First-principles data

According to r2SCAN+D3(BJ)-ATM, a neutral Cu vacancy (4-fold site) in La2AgCu3As4 (space group P-4m2) (30-atom cell) has an average DOS within approximately ±0.4 eV of the Fermi level of 0.184 states/eV per atom. According to rMS-RPBEl, the point defect In_Se (q = 0) in tetragonal In4Sb3Se (space group I-42m) (32-atom cell, from the pure elements) (remark: doubtful: it includes the strain energy of another functional's geometry) has a defect formation enthalpy ΔH_f of 0.21 eV. According to DFT (LDA), the point defect V_As (q = 0) in rhombohedral Al5AsPSb3 (space group R3m) (40-atom cell, from the pure elements) (remark: doubtful: it includes the strain energy of another functional's geometry) has a defect formation enthalpy ΔH_f of 3.71 eV. At the DFT (r2SCAN) level, Pd substituting for Cu (site 6 of 6) in Cu11Sb3 (space group Pm) (1 in 22) (remark: doubtful) shows an energy of substitution of -0.70 eV. According to SG4, the point defect In_Zn in tetragonal Cd2HgTe4Zn (space group P-42m) (1 in 4) has an energy of substitution of 0.89 eV. According to hybrid DFT (HSE06), the (11-20) surface of KBaSb (space group P63/mmc) (11.9 Å film) has an average nearest-neighbor distance ⟨d_NN⟩ of 3.513 Å, a film thickness (nucleus to nucleus) of 9.403 Å and a shortest interatomic distance of 3.353 Å. At the DFT (r2SCAN) level, the point defect P_S (site 3 of 4) in rhombohedral Cd4S4Se3Zn3 (space group R3m) (1 in 12) (remark: doubtful: the moment doesn't fit the electron count, so bands are partly filled on this k-mesh) shows a total magnetic moment per cell of 0.750 μB and a maximum atom-resolved spin moment of 0.206 μB. According to DFT (LDA), triclinic AgGaSe3Zn (space group P1) has an average DOS within approximately ±0.4 eV of the Fermi level of 0.066 states/eV per atom. According to WC, cubic Ni4PdS8(001) (space group F-43m) (4.7 Å film) has a VBM depth below vacuum of 5.32 eV. At the HSE03 level, the point defect I_Se (3-fold site) in cubic InRh4Se8 (space group F-43m) (3.12% I) shows an average DOS within approximately ±0.4 eV of the Fermi level of 0.463 states/eV per atom. At the r2SCAN+rVV10 level, B8 baria(11-20) (3.7 Å film) shows a surface energy σ of 0.54 J/m^2. At the PBEsol+DMFT level, hexagonal Co3Rh(0001) (space group P6_3/mmc) (8.1 Å film) shows a long-time d-shell moment in the paramagnet (maximum over sites) of 1.102 μB, a largest instantaneous d-electron local moment of 1.746 μB and an effective mass enhancement of 2.497.